ordered MgS0.5Te0.5 (space group P3m1), ε_biax = +2.25% in the (0001) plane, all other strains zero by r2SCAN => softest optical mode frequency at q = 0 (negative if unstable) 70.57 cm^-1
kesterite Ag2ZnSiS4 by PBEsol => softest optical mode frequency at q = 0 (negative if unstable) 32.31 cm^-1, average ε∞ 6.934, mean long-wavelength refractive index 2.633, birefringence (ne − no) -0.070
NbMo2C2 (space group R-3m) by PBEsol => softest optical mode frequency at q = 0 (negative if unstable) 116.9 cm^-1, 300 K lattice-scattering resistivity in the basal plane 18.48 μΩ-cm, 300 K lattice-scattering resistivity along c 29.04 μΩ-cm, e-ph coupling constant 0.641, conduction-electron mean free path at 300 K 4.190 nm
FeZn2Cu (space group P4/mmm) by PET-OMat-S (machine-learned potential) => softest optical mode frequency at q = 0 (negative if unstable) 112.4 cm^-1
Sc6InBi2S3 (space group C2/m), at the lattice parameters of Sc6InGa2S3 by r2SCAN => softest optical mode frequency at q = 0 (negative if unstable) 45.51 cm^-1
Hg3BeSeTe3 (space group Pmm2) by PBEsol => softest optical mode frequency at q = 0 (negative if unstable) 20.54 cm^-1
famatinite Cu3SbS4 (space group I-42m) by SevenNet-l3i5 (machine-learned potential) => softest optical mode frequency at q = 0 (negative if unstable) 59.88 cm^-1
La3Zn2Ga (space group P4/mmm), -1.5% (100) biaxial strain by PBEsol => softest optical mode frequency at q = 0 (negative if unstable) 61.07 cm^-1